Simulation summary

At the r²SCAN+rVV10 level, the reaction Na-O + NH3 → Na-NH2 + H-O of one molecule with one Na-O bond in Na<sub>2</sub>Si<sub>2</sub>O<sub>5</sub> in non-crystalline form (at a typical 2.33 Å Na–O bond (attacked Na with CN = 5 to O, leaving O bound to 1 Si + 3 Na, angles 94°, 101° and 113° to the bond), at the saddle point) (remark: a learned potential made the glass; other bonds change too; the attacked bond doesn't fully break) shows a Bader charge of the attacked Na of 0.85 e, a Bader charge of the leaving O of -1.49 e, a Bader charge of the molecule's N of -1.39 e and a Bader charge of the transferred H of 0.64 e.